When the reaction ZnEt* → Zn* + Et* (further dissociation; following ZnEt2 → ZnEt* + Et*; the grafted Zn is bonded to one Ge of the surface) on clean Ge(100)-p(2×2) with buckled dimers (in-plane supercell area 1.28 nm²) is calculated with r2SCAN+rVV10, the C-Ge internuclear distance across the new bond in the optimized product structure is 1.99 angstrom and the Zn-Ge internuclear distance across the new bond in the optimized product structure is 2.56 angstrom.